First-principles data

formula; space group; system; method; remark; result
WMoSTe3; No. 156; hafnium at the molybdenum position, 1 in every 4 substituted; r²SCAN+rVV10; -; calculated gap between the highest occupied and lowest unoccupied levels 0.000 eV
Na2PdC2; No. 164; iridium at the palladium position, 1 in every 6 substituted; HSE; -; calculated gap between the highest occupied and lowest unoccupied levels 0.395 eV
GeSi9; I-4m2; neutral Si vacancy (site 3 of 5), 50-atom cell; GGA-PBE; doubtful: a label or description may not fit the structure that was computed; calculated gap between the highest occupied and lowest unoccupied levels 0.000 eV
In2PN; No. 115; germanium at the phosphorus position, 1 in every 8 substituted; HSE03; -; calculated gap between the highest occupied and lowest unoccupied levels 0.000 eV
SnSi3; R3m; -; DFT-LDA; -; calculated gap between the highest occupied and lowest unoccupied levels 0.117 eV
Ge5Si; P3m1; As substituting for Si (site 2 of 2), 1 in 6; r²SCAN; -; calculated gap between the highest occupied and lowest unoccupied levels 0.000 eV
WOSe; No. 187; niobium at the tungsten position (next to 6 O), Nb doping level: 25%; DFT-LDA; -; calculated gap between the highest occupied and lowest unoccupied levels 0.000 eV
Cs2ZrBr3I3; No. 160; neutral vacancy on the zirconium sublattice, 36-site supercell; PBE0; -; "calculated gap between the highest occupied and lowest unoccupied levels 2.181 eV; total spin moment per cell 2 μB; max. atomic spin moment ms 0.651 μB"
Na4SnO4; No. 2; neutral vacancy on the tin sublattice, 36-site supercell; B3LYP; -; "calculated gap between the highest occupied and lowest unoccupied levels 2.496 eV; total spin moment per cell 4 μB; max. atomic spin moment ms 0.894 μB"
InAlPAs; No. 25; lead at the indium position, Pb doping level: 25%; r²SCAN; -; calculated gap between the highest occupied and lowest unoccupied levels 0.000 eV
Cu2InGaTe4; No. 82; neutral copper-on-tellurium antisite, 32-site supercell; GGA-PBE; -; calculated gap between the highest occupied and lowest unoccupied levels 0.000 eV
Hg4S2TeSe; No. 115; neutral selenium-on-tellurium antisite, 32-site supercell; GGA-PBEsol; -; calculated gap between the highest occupied and lowest unoccupied levels 0.000 eV